reaction Rh(cod)(Cp)* → Rh(cyclo[CCHCHCHCH])(cod)* + H* on Rh(211) precovered with 11.2 H per nm², 1.78 nm² cell, cod: 1,5-cyclooctadiene by harmonic transition-state theory on RPBE//rev-vdW-DF2 (remark: may be too fast, as any rise to the separated fragments isn't counted) → log10 γ (reaction probability per gas-phase collision with the surface, no blocking by the layer, 300 °C) -25.4
surface reaction Mo((CH3)3CN)2(N(CH3)2)2* -> Mo(CH3C(CH2)(CH3)N)((CH3)3CN)(N(CH3)2)2* + H* on NH/Mo(321) at 9.0 NH per nm², slab cell with a surface area of 1.67 nm² by harmonic transition-state theory on optB88-vdW//rev-vdW-DF2 (remark: the same calculation in rev-vdW-DF2 missed its lab check on clean surfaces' barriers; the barrier may be far too high, as the path may not begin at the reactant's lowest pose; the search may have missed a lower arrangement of the layer; any barrier to entering the layer is left out; may be too fast, as any rise to the separated fragments isn't counted) → log10 γ (reaction probability per gas-phase collision with the surface, no blocking by the layer, 300 °C) -5.7